[r2SCAN] CaLa₅Sn₃ [P6₃/mcm]: ωp = 2.32 eV, RMS Fermi velocity = 3.46 ×10⁵ m/s, ρλ = 33.7 ×10⁻¹⁶ Ω m², lowest plasma frequency ωp = 1.67 eV, maximum plasma frequency = 3.26 eV, ρλ along the most favorable axis = 17.5 ×10⁻¹⁶ Ω m²
[r2SCAN] HfPd₂Au₄ [C2/m]: imaginary part of the dielectric constant due to interband transitions at 3 eV = 17, imaginary part of the dielectric constant due to interband transitions at 5 eV = 6.3